Simulation summary

1. IrTlCl6 (C2): r2SCAN+rVV10 shifted to the HSE06 gap refractive index at 589 nm (perpendicular to the ab plane) 2.14, refractive index at 589 nm (along b) 2.80, refractive index at 589 nm (along a) 2.95
2. Tl3PbBr5 (P212121): r2SCAN+rVV10 shifted to the HSE06 gap refractive index at 589 nm (along a) 2.43, refractive index at 589 nm (along b) 2.45, refractive index at 589 nm (along c) 2.46
3. CrAgSe2 (P6_3/mmc): r2SCAN shifted to the HSE06 gap refractive index at 589 nm (across c) 3.50, refractive index at 589 nm (along c) 3.66
4. AmFeO3 (Pnma): r2SCAN+U shifted to the HSE06 gap refractive index at 589 nm (along a) 2.40, refractive index at 589 nm (along b) 2.50, refractive index at 589 nm (along c) 2.43
5. monoclinic ZrF4: r2SCAN shifted to the HSE06 gap refractive index at 589 nm (at 55° from a) 1.58, refractive index at 589 nm (along b) 1.62, refractive index at 589 nm (at 19° from c) 1.63 [measured: refractive index 1.59 (monoclinic, at 589 nm)]
6. CuRbC2 (P4/mmm): r2SCAN shifted to the HSE06 gap refractive index at 589 nm (across c) 1.69, refractive index at 589 nm (along c) 2.51
7. Ni3O4 (Cmmm): r2SCAN+U shifted to the HSE06 gap refractive index at 589 nm (along a) 2.58, refractive index at 589 nm (along b) 2.78, refractive index at 589 nm (along c) 2.95
8. RaMnO2 (P3121): r2SCAN+U shifted to the HSE06 gap refractive index at 589 nm (across c) 2.09, refractive index at 589 nm (along c) 2.13
9. Mn3Nd2Sb4S12 (P-1): r2SCAN shifted to the HSE06 gap refractive index at 589 nm (at 18° from c) 3.29, refractive index at 589 nm (at 50° from a) 3.48, refractive index at 589 nm (at 41° from a) 3.72
10. C8H12ClN3O3S (P2_1): r2SCAN+rVV10 shifted to the HSE06 gap refractive index at 589 nm (at 51° from c) 1.64, refractive index at 589 nm (along b) 1.81, refractive index at 589 nm (at 36° from a) 1.90
11. MoBaSbO6 (P312): r2SCAN+U shifted to the HSE06 gap refractive index at 589 nm (across c) 2.18, refractive index at 589 nm (along c) 2.02
12. CsTlHgBr6 (P312): r2SCAN+rVV10 shifted to the HSE06 gap refractive index at 589 nm (across c) 2.03, refractive index at 589 nm (along c) 1.99
13. GaCsCl4 (Pnma): r2SCAN+rVV10 shifted to the HSE06 gap refractive index at 589 nm (along a) 1.68, refractive index at 589 nm (along b) 1.67, refractive index at 589 nm (along c) 1.67
14. C6H16Br2GeP2 (C2/c): r2SCAN+rVV10 shifted to the HSE06 gap refractive index at 589 nm (along b) 1.86, refractive index at 589 nm (at 33° from a) 1.87, refractive index at 589 nm (at 53° from c) 2.04
15. Ac2TbNa3S6 (C2/m): r2SCAN+rVV10 shifted to the HSE06 gap refractive index at 589 nm (at 37° from c) 2.20, refractive index at 589 nm (along b) 2.32, refractive index at 589 nm (at 47° from a) 2.32
16. C24H34Cl2N4NiO4P2S4 (P-1): r2SCAN+rVV10 shifted to the HSE06 gap refractive index at 589 nm (at 49° from b) 1.59, refractive index at 589 nm (at 42° from b) 1.72, refractive index at 589 nm (at 37° from a) 1.85
17. C13H14N2O3S (P-1): r2SCAN+rVV10 shifted to the HSE06 gap refractive index at 589 nm (at 44° from b) 1.76, refractive index at 589 nm (at 44° from c) 1.82, refractive index at 589 nm (at 17° from a) 2.11
18. MnRbH3 (P6_3/mmc): r2SCAN shifted to the HSE06 gap refractive index at 589 nm (across c) 1.90, refractive index at 589 nm (along c) 2.28
19. KTlUCl6 (P-31c): r2SCAN+U shifted to the HSE06 gap refractive index at 589 nm (across c) 1.73, refractive index at 589 nm (along c) 1.71
20. HfAgF5 (Immm): r2SCAN shifted to the HSE06 gap refractive index at 589 nm (along a) 1.46, refractive index at 589 nm (along b) 1.51, refractive index at 589 nm (along c) 1.51
21. HgCs2I4 (P2_1/m): r2SCAN+rVV10 shifted to the HSE06 gap refractive index at 589 nm (at 24° from c) 2.03, refractive index at 589 nm (at 45° from a) 2.05, refractive index at 589 nm (along b) 2.11
22. NpO3 (I4/mcm): r2SCAN shifted to the HSE06 gap refractive index at 589 nm (across c) 2.05, refractive index at 589 nm (along c) 2.31
23. Tl4Pm3BiS8 (R-3m): r2SCAN+rVV10 shifted to the HSE06 gap refractive index at 589 nm (across c) 3.10, refractive index at 589 nm (along c) 3.13
24. Ca3SbTe (Cmce): r2SCAN+rVV10 shifted to the HSE06 gap refractive index at 589 nm (along a) 2.84, refractive index at 589 nm (along b) 3.08, refractive index at 589 nm (along c) 3.22